{"formula": "Ag1 F12 Ga2 Mg2 N1 O1", "sg": "Cm", "xc": "QSGW", "smallest direct gap from quasiparticle self-consistent GW [eV]": 8.07}
{"formula": "Ni1 S4 W1", "sg": "Ibam", "xc": "QSGW", "smallest direct gap from quasiparticle self-consistent GW [eV]": 2.88}
{"formula": "Bi1 F6 K1 Tl1", "sg": "Pmmm", "xc": "QSGW", "smallest direct gap from quasiparticle self-consistent GW [eV]": 5.94}
{"formula": "La1 Pt1 Sb1", "sg": "F-43m", "xc": "QSGW", "smallest direct gap from quasiparticle self-consistent GW [eV]": 0.69}